Calculated properties

Crystal, Space group, Case, Functional, Energy of formation [eV/atom]
monoclinic Mn₂Fe₅Pd₃, #10, -, SevenNet-l3i5 (machine-learned potential), 0.0
trigonal Hf₂V₂SSe₇, #156, -, r²SCAN+D3(BJ), -1.1
orthorhombic Ti₃Ni₄Ge₄, #71, -, PET-OMat-S (machine-learned potential), -0.6
triclinic Ca₂MgTl₄Al₂, #2, ordered P-1 structure with 67% unlike-atom pairs, DFT (PBEsol), -0.2